Calculated properties

formula & space group & theory & mean ε2 of the transitions between bands from 800 to 2500 nm & mean absorption of a small sphere in water from 700 to 1350 nm [μm² per μm³] & mean absorption of a small sphere in water from 400 to 700 nm [μm² per μm³] \\
\hline
Zr$_5$O$_2$ & C2/c, no. 15 & r2SCAN & 35.1 & 5.0 & 13.8 \\
Pt$_2$Sr & Fd$\bar{3}$m, no. 227 & r2SCAN & 27.4 & 4.9 & 21.4 \\
Ta$_3$SiC & Cmcm, no. 63 & r2SCAN & 39.0 & 4.3 & 13.2 \\
GaTi$_4$C$_2$ & P6$_3$/mmc, no. 194 & r²SCAN+rVV10 & 34.0 & 5.4 & 14.9 \\
PdMnGe & P$\bar{6}$2m, no. 189 & r2SCAN & 27.2 & 5.558 & 16.5 \\
Nb6FeAl & Pm-3 & r2SCAN & 73.8 & 2.86 & 11.8 \\
Zn$_3$Ni$_{12}$Hf & Im$\bar{3}$m, no. 229 & r2SCAN & 52.6 & 3.7 & 14.3 \\
Cu$_2$ZrSi$_2$ & I4/mmm, no. 139 & r2SCAN & 41.3 & 4.6 & 13.7 \\